First-principles data

formula & symmetry & theory & energy separation ΔE to the next valence band [eV] \\
\hline
C8H10Cl2O4Pb2 & P21/c & r2SCAN+rVV10 & 0.16 \\